Computed values

CuTa4S8 in P-1
functional: r²SCAN+rVV10
states at Fermi level with spin-orbit coupling: 0.40 per eV per atom
cohesive energy with spin-orbit coupling: 5.78 eV/atom

monoclinic HfGe₂F₈(001) in C2/m, terminated by Ge over F, from the bulk band edges
functional: DFT-HSE06
ionization potential: 7.81 eV

ZnTa₁.₅Sb₀.₅O₆ in P4₂/mnm, random-alloy phase
functional: DFT-r2SCAN
mean nearest neighbour distances (Ta–O): 1.99 Å
mean nearest neighbour distances (Sb–O): 1.99 Å

monoclinic CuYTeS in P2₁/c, F at the Te position
functional: r²SCAN with HSE06 band edges
transition level above valence band (+1/-1): 0.96 eV
transition level below conduction band (+1/-1): 0.17 eV

monoclinic ordered In₁.₇₅Ga₀.₂₅O₃ in C2/c, H in an interstitial position, Δμ at the growth limit of lowest defect ΔHf
functional: r²SCAN with HSE06 band edges
formation energy with Fermi level at valence band top (charge +1): -1.87 eV
formation energy with Fermi level at valence band top (charge 0): 0.77 eV

orthorhombic Zn₂MgO₃ in Imm2, Mg antisite on the Zn site, Δμ at the growth limit of lowest defect ΔHf
functional: r²SCAN with HSE06 band edges
formation energy with Fermi level at valence band top (charge 0): 0.17 eV

orthorhombic AuAsS in Pca2₁
functional: r²SCAN+rVV10
volume: 21.9 Å³ per atom

CdZn3O4 in P3m1, Cd and Zn on each other's sites, charge: 0
functional: DFT-r2SCAN
energy to exchange two nearby atoms: -0.38 eV

monoclinic GeSe₂O₆ in P2₁/c, N at the O position, 4e position (0.28, 0.16, 0.98), grown under conditions most conducive to this defect
functional: r²SCAN with HSE06 band edges
formation energy with Fermi level at valence band top (charge 0): 4.21 eV
formation energy with Fermi level at valence band top (charge -1): 6.74 eV

monoclinic hafnium dioxide, Ca at the Hf position neighboring Al at the Hf position
functional: DFT-r2SCAN
remark: the host may rearrange around Al_Hf–Ca_Hf(-1); the host may rearrange around Ca_Hf(0)
binding energy (positive if they attract) (Al_Hf(-1) + Ca_Hf(0) → Al_Hf–Ca_Hf(-1)): 1.29 eV

tetragonal CdAg₂SiSe₄ in I4̄2m, Se vacancy, Δμ at the growth limit of lowest defect ΔHf
functional: r²SCAN+rVV10 with HSE06 band edges
formation energy with Fermi level at valence band top (charge +2): 1.36 eV
formation energy with Fermi level at valence band top (charge +1): 2.02 eV
formation energy with Fermi level at valence band top (charge 0): 1.74 eV
formation energy with Fermi level at valence band top (charge -1): 2.79 eV
formation energy with Fermi level at valence band top (charge -2): 4.28 eV

FeSe2 in Pa-3
functional: r²SCAN with HSE06 band edges
p type limit above valence band: 0.89 eV
n type limit below conduction band: -0.34 eV